We ran HSE06 on a Si dangling bond (backed by three Si) with N in place of the Si near the interface of SiO2 on Si0.75Ge0.25(001) strained to Si (0.8 Å into the Si0.75Ge0.25 from interface 2) (remark: one site in one model; not checked against measurements) and found that its passivation reaction energy (negative if exothermic) exchanging atoms with N2 molecules and Si (Fermi level at mid-gap of Si0.75Ge0.25) is -0.25 eV.